Simulation summary

Compound; Space group; Theory; Average volume per atom [Å³/atom]
Ca₂Y₂CAs₂; #187; PBEsol; 25
CsPbBr₂Cl; #123; PBEsol; 39